Computed values

formula & symmetry & system & method & remark & result \\
\hline
(111)Si/SiO$_2$ structure & - & O atom (bonded to 2 Si at 1.59 to 1.60 Å with an angle of 167°; 3.0 Å from the defect's centre; 5.9 Å into the amorphous SiO2 from the interface) at interstitial H (charge +1; 5.1 Å into the amorphous SiO2 from the interface) in a stack & r²SCAN ΔSCF on HSE06 geometries & atoms' shifts narrowly missed their lab check; one small model of the interface & ΔBE (O 1s, same atom, with defect minus without) 0.80 eV \\
reaction PhEt* → cyclo[C(CHCH3)CHCHCHCHCH]* + H* on Mo(321) & - & PhEt: ethylbenzene & RPBE//rev-vdW-DF2 & not checked against measurements & ΔE$_r$ (each adsorbed species calculated separately) -0.80 eV \\
the reaction (EtCp)* → cyclo[C(CHCH3)CHCHCHCH]* + H* on Al-terminated RuAl(100) & - & - & r²SCAN+rVV10//rev-vdW-DF2 & not checked against measurements & ΔE$_r$ (each adsorbed species calculated separately) -0.14 eV \\
amorphous InGaZnO$_4$ bearing 6.9 OH groups per square nanometer & - & surface Ga atom (bonded to 4 O, and to N of the adsorbate; 0.8 Å below the adsorbate-free surface's top heavy atom) beside intact adsorbed Ti(NMe2)4, adsorbate coverage of 0.86 per nm² & PBEsol ΔSCF on r²SCAN+rVV10 geometries & its lab check passed, but had no case like this; one small patch, and a learned potential made the glass; the surface is metastable, as it has a lower form & binding energy offset of the gallium 2p3/2 photoemission peak from the substrate's own peak -0.04 eV \\
MoO$_2$(HBr)(NH)* on the Mo/N-terminated β-Mo$_2$N(001) surface & - & - & optB88-vdW//rev-vdW-DF2 & the same calculation in rev-vdW-DF2 missed its lab check; some starts fell apart, so it may be short-lived & formation energy relative to Mo(s), HBr(g), NH$_3$(g), H$_2$O(g) and H$_2$(g) -3.13 eV \\
H/Ge(110) surface, H-covered everywhere but the reaction site & - & reaction GeH3* → GeH* + H2(g) (elimination from an adsorbed fragment; the group's H leaves with one of its own H atoms) at two bonded surface atoms (Ge-GeH3 and Ge-H), 1.36 nm² supercell & rev-vdW-DF2//r²SCAN+rVV10 & not checked against measurements; a higher saddle may lie on the way; a lower path may exist; the saddle covers only part of the step; the surface rearranged as it relaxed & activation energy E$_a$ 1.54 eV; ΔE‡_rev (adsorbed products) 0.37 eV \\
gas-phase dissociative electron attachment e⁻ + HiPr-amd → (CH3)2CHNHC(CH3)NC(CH3)2 + H⁻ & - & parent molecule: N,N'-diisopropylacetamidine & B2GP-PLYP-D3(BJ)//ωB97X-D3(BJ) & not checked against measurements & reaction threshold energy from thermochemistry at 0 K 3.19 eV \\
Ta(CH$_3$O)$_2$(NH$_3$)* → Ta(CH$_3$OH)(CH$_3$O)(NH$_2$)* on the N-terminated ε-TaN(10-11) surface & - & - & r²SCAN+rVV10//rev-vdW-DF2 & this method puts whole depositions too far uphill & ΔE$_r$ (each adsorbed species calculated separately) 0.42 eV \\
wurtzite Ga0.75Sc0.25N with B on 16.7% of the cation sites & - & stress-free, one quasi-random Ga28Sc12B8N48 cell & DFT-PBEsol & not checked against measurements & ε$_{11}$^S (static, ⊥ c) 12.07; static dielectric tensor component ε$_{33}$ at fixed strain 15.38 \\
isolated slab with 6 metal-atom layers built from bulk ferroelectric Pca21 Hf$_{0.5}$Zr$_{0.5}$O$_2$ in the (101) orientation & - & polarization along c, alternating Hf and Zr planes, 1×2 supercell, 1 O²⁻ moved from the negative to the positive surface per 74 Å² cell & r²SCAN+rVV10 & the same calculation in HSE06 missed its lab check; the k-mesh can miss a band edge & bulk-based ionization potential (IP) of the positive polar face 7.11 eV; ionisation energy from the bulk band edge (polarisation's negative face) 6.52 eV \\
Al/Co-terminated CoAl(110): AlH(N(CH$_3$)$_2$)* -> AlH* + N(CH$_3$)$_2$* & - & - & harmonic transition-state theory on r²SCAN+rVV10//rev-vdW-DF2 & the same calculation in rev-vdW-DF2 missed its lab check on barriers; the slab's lower magnetic state isn't used & log10 of the forward rate constant in s⁻¹ at 200 °C -2.8; log10 of the forward rate constant in s⁻¹ at 300 °C -0.3; log10 of the forward rate constant in s⁻¹ at 400 °C 1.4; log10 of the reverse rate constant in s⁻¹ at 300 °C, per site at unit coverages 7.7 \\
2H-WS$_2$:Ta (P63/mmc, [Ta] = 7.7×10²⁰ cm⁻³, 4.17% of W sites) & - & bulk layered compound, periodic impurities in the neutral charge state, lattice vectors from r2SCAN+rVV10 before doping, SOC off & TASK on r²SCAN+rVV10 geometries & not checked against measurements & folding-corrected band slope dE/dk at the Fermi surface relative to the undoped band's 0.98; retained spectral weight (unfolded band, Fermi surface) 87 %; Ta band character at E$_F$ 6.2 %; pre-doping band weight on the replaced atom at E$_F$ 2.8 % \\
elementary step PF$_2$* + * → PF* + F* on Co(0001) & - & - & rev-vdW-DF2 & - & P-F bond length in the transition state (breaking bond) 2.19 angstrom; imaginary frequency of the transition state (magnitude, rigid slab) 208 cm⁻¹; net atomic Bader charges summed over the adsorbate in the transition state -0.56 e; ZPE(TS) − ZPE(reactant state) -0.04 eV \\
reaction Rh(CH2CHCHCH2)(Cp)* + O* → Rh(CH2CHCCH2)(Cp)* + OH* on Rh(211) & - & - & r²SCAN+rVV10//rev-vdW-DF2 & this method puts whole depositions too far uphill; the slab's lower magnetic state isn't used & ΔE$_r$ (each adsorbed species calculated separately) -0.97 eV \\
Si0.5Ge0.5(100)-(2×1), with one H on each dimer atom & - & etch step (*Ge)(*Si)SiF2 + HF(g) + H2O(g) → (*Si)SiF3 + *GeH + H2O(g) (HF breaking the Si-Ge back bond, with H2O as the proton's relay; once the site has reacted with 1 HF), at a site where one Si atom starts bonded to F at 1.60, F at 1.60, Si at 2.35, Ge at 2.38 Å, 1.22 nm² cell & transition-state theory on HSE06-D3(BJ)//r²SCAN+rVV10 & r2SCAN+rVV10 missed its lab check on barriers; a lower path may exist; one random arrangement of the alloy & log10 k (k in s⁻¹) at 25 °C, starting from the adsorbed state -9.1; log10 k (k in s⁻¹) at 250 °C, starting from the adsorbed state -0.5; log10 k (k in s⁻¹) at 600 °C, starting from the adsorbed state 4.0 \\
Gd–Sc co-doped polar o-phase Hf$_{0.5}$Zr$_{0.5}$O$_2$ (Pca2_1) with Gd on 6.25% and Sc on 6.25% of cation sites, compensated by vacancies on 3.12% of O sites & - & σ = 0, one Hf$_{14}$Zr$_{14}$Gd$_2$Sc$_2$O$_{62}$ SQS supercell, coherent polarization reversal with polar/spacer layer exchange & HSE06 on r²SCAN+rVV10 geometries & the polar phase is strongly distorted; 4f levels left out & calculated energy band gap (at the transition state) 5.38 eV \\
CH3CH2CH3 adsorbed on Mo/Si-terminated tetragonal MoSi2(110) & - & - & rev-vdW-DF2 & this method missed its lab check & adsorption energy E$_{ads}$ (negative = bound) -0.49 eV; reaction energy of formation from gaseous CH$_4$ and gaseous H$_2$ 0.84 eV \\
gas-phase reaction Pb(NMe2)2 → PbH(NMe2) + MeN=CH2 & - & - & PBE0-D3(BJ) & not checked against measurements & ΔH‡ (298 K), one step 125.0 kJ mol⁻¹; molar entropy of activation for one step at 298 K and 1 bar 4 J/(mol K) \\
model native oxide of Mo: a-MoO$_3$, 4.1 OH nm⁻² & - & reaction H2 → H* + H*, surface cell area 1.46 nm² & rev-vdW-DF2//r²SCAN+rVV10 & not checked against measurements; one patch of a glass that a learned potential made & annealed-surface reaction energy, separated reactants to adsorbed products 0.99 eV \\
AlN(10-10), with one NH2 on each top Al and one H on each top N & - & reaction N-AlEt2* + H → N-AlEt(CH2CH2)* + H2 (hydrogen abstraction by a radical; following N-H* + AlEt3 → N-AlEt2* + C2H6; the grafted Al is bonded to one N and one NH2 of the surface), 0.93 nm² cell & r²SCAN+rVV10 & not checked against measurements & energy of reaction ΔE$_r$ (reactants and products both separated) -0.52 eV; pre-desorption reaction energy E$_{rxn}$ (vs. separated reactants) -0.59 eV; desorption energy E$_{des}$ of the gaseous product 0.07 eV \\
reaction Rh(C2H4)2(Cp)* → Rh(cyclo[CCHCHCHCH])(C2H4)2* + H* on Si-terminated MnP-type RhSi(011) (axes b < a < c) & - & - & rev-vdW-DF2 & this method puts whole depositions too far uphill & ΔE$_r$ (each adsorbed species calculated separately) -1.05 eV \\
perovskite phase of SrGeO$_3$ & - & fully relaxed, I4/mcm, pseudocubic setting, a ≤ b ≤ c & DFT (LDA) & this method missed its lab check; its symmetry isn't settled & lattice parameter along the a axis 3.759 angstrom; unit-cell dimension b 3.759 angstrom; c-axis lattice constant 3.785 angstrom; V/Z 53.50 Å3 \\
substitution step from [VO$_2$F(OH)]⁻ to [VO$_2$F$_2$]⁻ in water (HF consumed, H$_2$O released) & - & - & r²SCAN-D4/SMD//B3LYP-D4 with no outer waters & not checked against measurements, and ωB97M-V/SMD's mean absolute error on binding constants is 8.1 log units & log_10 K (25 °C) 6.8 \\
anatase-type TiO$_2$ doped with 1 Ti-site Be and 2 O-site F per 16 formula units & - & lowest-energy config. found, stress σ = 0, s.g. P1 & DFT-PBEsol & not checked against measurements & lowest optical phonon frequency ω(Γ) for the 48-atom cell with no LO-TO correction 71 cm⁻¹; Gamma-point frequency of the top optical branch (48-atom cell, nonanalytic term omitted) 919 cm⁻¹ \\
OH-terminated α-cristobalite SiO$_2$(101), 4.9 single SiOH/nm² & - & reaction O-H* + O-HfCl3* → (O)2HfCl2* + HCl (later ligand exchange; following O-H* + HfCl4 → O-HfCl3* + HCl; the grafted Hf is bonded to one O and one OH of the surface), 1.63 nm² supercell & r²SCAN+rVV10 & not checked against measurements & reaction energy to the separated products 0.78 eV; reaction energy, final state = products on the surface before desorption 0.56 eV; E$_{des}$ of the gaseous product 0.22 eV \\
second intermediate in the aqueous cleavage of the Ge-Si bond of Ge(SiH3)(OH)2-SiH3 (a cluster model of SiGe) by water (helped by ethylenediamine) & - & 3 further explicit waters, etchant at 1 mol/L, associative path; at this point: with the bond broken and a new group on the center & B3LYP-D4/C-PCM & - & r(Ge–Si_leaving) 4.142 angstrom \\
amorphous Al$_2$O$_3$ surface bearing 7.2 OH groups per nm² & - & dicarbonyl(cyclopentadienyl)cobalt adsorbed, surface cell area 1.11 nm² & rev-vdW-DF2//r²SCAN+rVV10 & not checked against measurements; includes a surface proton's move; one patch of a glass that a learned potential made; the slab has a lower form & non-dissociative adsorption energy (negative if bound) -0.77 eV \\
a-SiCN:H with 21 at.% H (modeled as Si$_{46}$N$_{32}$C$_{26}$H$_{28}$) & - & reaction Si-N + HF → Si-F + H-N of one molecule with one Si-N bond, one bond of length 1.79 Å, chosen for low product energy, between the attacked Si (bound to 1 H and 3 N) and the departing N (bound to 3 Si, at 89° and 120° to the bond) & r²SCAN+rVV10 & not checked against measurements; the glass is a bond-switching model; this glass's gap and easiest reactions may be those of defects & insertion energy of the intact molecule from the gas phase to a site beside the bond in the empty glass -0.65 eV \\
amorphous Si$_3$N$_4$ surface with 4.3 NH$_2$ nm⁻² and 4.3 NH nm⁻² & - & (2,4-dimethylpentadienyl)(ethylcyclopentadienyl)ruthenium adsorbed on a full inhibitor layer of acetic acid (bound by AcOH + NH2* → C2H3O2* + NH3; 4.3 per nm²), surface cell area 1.16 nm² & r²SCAN+rVV10 & one patch of a glass that a learned potential made; the slab has a lower form & closest Ru···H contact, Ru of the molecule to H of an inhibitor 2.97 angstrom; z(Ru, precursor) − z(top heavy atom, undisturbed layer) 1.5 angstrom; net charge of the adsorbed molecule by Bader charge analysis 0.03 e \\
amorphous In-Ga-Zn-O (In:Ga:Zn = 2:1:1) & - & O atom (bonded to 2 In and 1 Ga; 2.51 Å from the defect) at an O vacancy (charge +2; the missing O was bonded to 1 In and 2 Ga; nearest metals In at 2.1 Å, Ga at 2.6 Å, Ga at 2.7 Å, Zn at 3.2 Å and In at 3.3 Å) & DFT-r2SCAN & such values missed their lab check; a learned potential made the glass; the sign means little, as η is near 1 & C_Q(¹⁷O) 4.93 MHz; asymmetry η$_Q$ of the quadrupole coupling tensor 0.93 \\
wurtzite GaN & P63mc & interstitial Pt, net spin 0 μB at charge +4 and 1 μB at charge +3 & DD-r²SCAN & one charge is never the lowest (negative U); the carrier changes its orbital on the way; such barriers missed their lab check, and real ones can be far lower & non-radiative electron-capture barrier by Marcus theory, starting from charge state +4 1.48 eV; classical hole trapping barrier from configuration-coordinate potential energy curves, defect charge +3 before capture 0.10 eV; Marcus-theory energy barrier to hole capture, initial charge +3 0.10 eV \\
rutile TiO$_2$ codoped with 1 Ga_Ti and 1 Cl_O per 8 f.u. & - & most stable ordering identified (Cm), optimized at zero stress & DD-PBE0 on r²SCAN+rVV10 geometries & not checked against measurements & calculated energy band gap 3.49 eV \\